First-principles data

formula & space group & system & functional & work function [eV] \\
\hline
monoclinic titanium nitride (Ti$_5$N$_2$) & C2/c, no. 15 & (100) facet, terminated by a half-occupied layer of Ti over Ti and N & DFT-r2SCAN & 3.89 \\